First-principles data

pre-reaction complex of the gas-phase oxidative addition Co(CO)3 + HI → CoHI(CO)3, spin multiplicity 2; PBE0-D3(BJ)//ωB97X-D3(BJ) (remark: not checked against measurements); ΔH(298 K) relative to separated reactants -38.9 kJ/mol
wet-etch step in which aqueous HF2⁻ breaks the Si-H bond of the silicon model cluster SiH(SiH3)2-H, microsolvated by 4 extra waters, 1 mol/L etchant, associative route; r2SCAN-D4/SMD//B3LYP-D4 (remark: this method missed its lab check); Gibbs free energy barrier at 25 °C (largest rise from the reactants or any preceding minimum) 72.0 kJ/mol; log10 k (Eyring, per bond, k in s⁻¹, 25 °C, 1 M etchant) 0.2
rock-salt MgO, Tc_{Mg}, ground-state structure at each charge state q; DD-r2SCAN (remark: the supercell may bias an open shell's anisotropy; not checked against measurements); biaxial strain coefficient of the defect formation energy ((001) plane, tensile positive), lowest value over all orientations, charge state +1, Fermi energy at the valence-band edge -70 meV/%; largest (most positive) strain derivative of the formation energy among defect orientations, (001) biaxial tension, charge state +1, Fermi level at the valence band maximum -41 meV/%; strain derivative of the defect formation energy for uniaxial stress along [110] (tensile strain positive), charge state +1, EF at the VBM, minimum over defect orientations -33 meV/%; strain coefficient of the formation energy (tension positive) for uniaxial loading along [110] with free lateral relaxation, most positive over orientations, charge +1, Fermi level at EV -19 meV/%
beta-Ga2O3 (space group C2/m), S_{O}, ground-state structure at each charge state q; hybrid DFT (HSE06) (remark: not checked against measurements); ΔEf (q = 0) at a hydrostatic volume change ΔV/V0 = -1.5% 191 meV; ΔEf (q = 0) at a hydrostatic volume change ΔV/V0 = +1.5% -185 meV; change in defect formation energy at -2% biaxial strain in the (001) plane for charge state 0 237 meV; change in defect formation energy at +2% biaxial strain in the (001) plane for charge state 0 -221 meV; ΔE^f (q = 0, σ ∥ [100], ε = -1%) 5 meV; ΔE^f (q = 0, σ ∥ [100], ε = +1%) -5 meV